formula; symmetry; system; method; remark; result
cubic AcSb; #225; -; HSE06; -; volume 39.0 A^3/atom
triclinic CuIn24As7Se48; #1; -; r2SCAN+rVV10; -; calculated band-gap energy 0.20 eV
Sc2S3; Fddd; Zn on Sc's site; the study of a defect in HSE06 (with r2SCAN's lattice and size correction); -; "donor level below the CBM (HSE06) 1.50 eV; acceptor transition level of the defect above the valence band maximum (HSE06) 0.50 eV; HSE06 trap depth of the deepest defect level, relative to the nearest band edge 0.50 eV"
monoclinic Sr4Cu2O7; #12; -; r2SCAN+U; -; "modulus of rigidity 51 GPa; Young's modulus E 132 GPa"
monoclinic Cu2P7; #12; Ti at the P position; the study of a defect (r2SCAN, against HSE06's band edges); -; E_form (mid-gap Fermi level, growth conditions favoring the defect) 2.29 eV
Dy3U2Ru4; C2/m; -; r2SCAN; -; formation energy from the elements -0.46 eV per atom
(0 1 1) orthorhombic La11ScGa20O48 surface; #22; -; r2SCAN; may be polar; γ_surf 1.49 J m-2
cubic Nb3Bi; #223; -; r2SCAN; -; volume 19.2 A^3/atom